Calculated properties

At the r2SCAN+D3(BJ) level, Ti₄GeSe₁₀ (P3̄m1, no. 164) shows a mean atomic volume of 22.0 Å3/atom. According to WC, CoPS (Pca2₁, no. 29) has a CBM effective mass of 2.46 m0. At the HSE06 level, NiMnTe₂O₈ (P3̄m1, no. 164) (lattice fixed to that of MnNiSe₂O₈) shows a mean nearest-neighbor separation of 1.831 Å and a Te-site bond length averaged over the 4 nearest neighbours of 1.778 Å. At the r²SCAN level, NbTi (Pmmn, no. 59) shows a mean atomic volume of 17.6 Å3/atom. At the PET-OMAD-S (machine-learned potential) level, SnIn₃Cu₂ (Cmmm, no. 65) (remark: without LO-TO splitting) shows a highest optical phonon frequency at Γ of 161 cm^-1. According to HSE06+BSE, n-decane (C₁₀H₂₂) (1 GPa) has a binding energy E_b of the lowest-energy direct exciton of 1.592 eV, an energy of the first bright exciton of 7.080 eV and a RI at 589 nm (incl. excitons) of 1.732. According to r²SCAN, CrHfF6 (I4/mmm) (spins alternating (101) planes) has a largest on-site spin moment of 3.759 μ_B and an energy difference ΔE relative to the ferromagnetically initialised solution of -0.82 meV per Cr atom. According to PBEsol, CrRaS₂ (P4/nmm, no. 129) (under biaxial strain of +4.5% in the (001) plane) has a unit cell dimension a of 4.804 Å, a lattice parameter c of 8.960 Å, a density of 5.494 g/cm^3, a mean nearest-neighbor separation of 2.587 Å, a minimum distance from Ra to its nearest neighbors of 3.137 Å and a maximum first-shell Ra–neighbour separation r_max of 3.954 Å. At the LDA level, AuGe₄ (P3₁21, no. 152) (lattice fixed to that of IrGe₄) shows a near-Fermi-level density of states (DOS, window half-width ≈ 0.4 eV) of 0.394 states/eV per atom. According to PBEsol, FeRuZrSi (F4̄3m, no. 216) has a mean atomic volume of 13.7 Å3/atom. At the HSE06 level, β-USi₂ (P6/mmm, no. 191) (biaxially strained by +3% in the (101̄0) plane, cell otherwise fixed) shows a calculated bandgap energy of 0.00 eV. At the HSE06 level, Ni₃Cu₃Co (Imm2, no. 44) shows a near-Fermi-level density of states (DOS, window half-width ≈ 0.2 eV) of 0.303 states/eV per atom, a near-E_F spin polarization of -33.53 % and a largest on-site spin moment of 2.195 μ_B.